First-principles data

GdAlO3 perovskite (Pnma), (010) surface, ending in half a plane of GdO over O by DFT (r2SCAN) → E$_{surf}$ 2.28 J m-2
tetragonal TbRu2Ge2 (I4/mmm, No. 139), (101) facet, outermost layer a half layer of Tb, subsurface Ru by DFT (r2SCAN) → E$_{surf}$ 2.08 J m-2
MgB$_2$S$_4$O$_{16}$(001) surface (C2/c), top layer O, then SO by DFT (r2SCAN) → E$_{surf}$ 0.41 J m-2
CsReO4 (Pnma), (101) surface, ending in O over O, Re, O, ReO2, 2 O and Cs by DFT (r2SCAN) → E$_{surf}$ 0.22 J m-2
DyAl$_3$(0001) surface (R-3m), top layer Dy, then 3 Al by DFT (r2SCAN) → E$_{surf}$ 1.36 J m-2
β-NiAl(100) surface, top layer a half layer of Ni, then Al by DFT (r2SCAN) → E$_{surf}$ 2.59 J m-2
GdZnTl(10-11) surface (P6$_3$/mmc), top layer a half layer of Gd, then Zn by DFT (r2SCAN) → E$_{surf}$ 1.11 J m-2
Sc$_6$WO$_{12}$(11-20) surface (R-3), top layer Sc, then O, O, Sc and O by DFT (r2SCAN) → E$_{surf}$ 1.32 J m-2
ZrSeS2 (P21/m), (101) surface, ending in S over ZrS, Se and S by r2SCAN+rVV10 → E$_{surf}$ 0.44 J m-2
CoGa$_2$Al(001) surface (Cmcm), top layer Ga, then CoAl by DFT (r2SCAN) → E$_{surf}$ 1.41 J m-2
SrAu$_2$P$_4$(013) surface (Fddd), top layer a half layer of SrAu$_2$, then P by DFT (r2SCAN) → E$_{surf}$ 0.65 J m-2
Ca$_5$Al$_2$Si$_3$O$_{14}$(10-1) surface (C2/c), top layer Si, then CaO by DFT (r2SCAN) → E$_{surf}$ 1.44 J m-2
α-Sr$_2$Cu(BO$_3$)$_2$(001) surface, top layer a half layer of Cu, then O by DFT (r2SCAN) → E$_{surf}$ 0.88 J m-2
Ba$_5$Sb$_3$(0001) surface (P6$_3$/mcm), top layer a half layer of Ba, then Ba$_3$Sb$_3$ by r2SCAN+rVV10 → E$_{surf}$ 0.51 J m-2
Zn$_3$(BO$_3$)$_2$(110) surface (P-1), top layer ZnO, then ZnO$_2$ by DFT (r2SCAN) → E$_{surf}$ 0.54 J m-2
CaCuBi (P63/mmc), (10-12) surface, ending in CuBi over 2 Ca by r2SCAN+rVV10 → E$_{surf}$ 0.79 J m-2
K$_2$Zn$_2$Si$_8$O$_{19}$(100) surface (C2), top layer O, then ZnSiO by DFT (r2SCAN) → E$_{surf}$ 1.24 J m-2
Ca$_2$RuO$_4$(100) surface (P2$_1$/c), top layer O, then Ca by DFT (r2SCAN) → E$_{surf}$ 0.93 J m-2
Ca3AlN3 (P21/c), (010) surface, ending in 2 Ca over Ca by DFT (r2SCAN) → E$_{surf}$ 1.33 J m-2
CsNiF3 (R-3m), (10-11) surface, ending in half a plane of CsF over Cs by r2SCAN+U → E$_{surf}$ 0.33 J m-2
Y3Au (Pnma), (001) surface, ending in Au over Y by DFT (r2SCAN) → E$_{surf}$ 1.19 J m-2
NaNd2IrO6 (P21/c), (010) surface, ending in O over O and Nd by DFT (r2SCAN) → E$_{surf}$ 1.34 J m-2
NiSeO$_3$(001) surface (Pnma), top layer O, then 2 O by r2SCAN+U → E$_{surf}$ 0.41 J m-2
Sc2(CN2)3 (R-3c), (01-12) surface, ending in N over C by DFT (r2SCAN) → E$_{surf}$ 0.55 J m-2
HfV$_2$Ga$_4$(100) surface (I4/mmm), top layer 2 Ga, then HfV$_2$ by DFT (r2SCAN) → E$_{surf}$ 1.93 J m-2
HfSiTe(001) surface (P4/nmm), top layer Te, then Hf by r2SCAN+rVV10 → E$_{surf}$ 0.23 J m-2
LaAuSe$_2$(110) surface (Pbcm), top layer Se, then La by r2SCAN+rVV10 → E$_{surf}$ 0.67 J m-2
ordered Ga$_{0.5}$Al$_{0.5}$BO$_3$(01-12) surface (R-3), top layer a half layer of B$_2$O$_2$, then 2 O by DFT (r2SCAN) → E$_{surf}$ 1.31 J m-2
Sc$_3$NiC$_4$(100) surface (Immm), top layer Sc$_3$NiC$_4$, then Sc$_3$NiC$_4$ by DFT (r2SCAN) → E$_{surf}$ 2.28 J m-2
MgFe(CO$_3$)$_2$(10-2) surface (P-1), top layer 2 O, then MgFeC$_2$O$_2$ by r2SCAN+U → E$_{surf}$ 0.57 J m-2
Sr$_2$YGaS$_5$(100) surface (Cmc2$_1$), top layer Sr$_2$YGaS$_5$, then Sr$_2$YGaS$_5$ by DFT (r2SCAN) → E$_{surf}$ 0.97 J m-2
HoGa$_2$(10-10) surface (P6/mmm), top layer Ga, then Ho by DFT (r2SCAN) → E$_{surf}$ 1.64 J m-2